Computed values

* aqueous conversion of [AsO(C2O4)(OH)]²⁻ (distorted seesaw, singlet, ligand bound by 2 carboxyl O) to [AsO(C2O4)(OH)]²⁻ (trigonal pyramidal, singlet, ligand bound by 1 carboxyl O), ligand, in any protonation state: oxalate: PBE0-D3(BJ)/SMD//B3LYP-D4 with no outer waters (remark: not checked against measurements) standard Gibbs free energy change at 25 °C 2.9 kJ mol⁻¹
* aqueous conversion of [In(C2H3N3)2(OH)(H2O)3]²⁺ (octahedral, singlet, ligand bound by 2 ring N, protonated at ring N ×2) to [In(C2H2N3)(C2H3N3)(H2O)4]²⁺ (octahedral, singlet, ligand bound by 2 ring N, protonated at ring N), balanced by liquid water; ligand, in any protonation state: 1,2,4-triazole: r2SCAN-D4/SMD//B3LYP-D4 with no outer waters (remark: not checked against measurements) standard Gibbs free energy change at 25 °C 6.6 kJ mol⁻¹